ZrTiN2I2 (No. 25); r2SCAN+rVV10; E_form -1.50 eV per atom
Rb4CrO(CO3)2(HCO3) (No. 6); r2SCAN+U; cell volume per atom 14.9 Å3/atom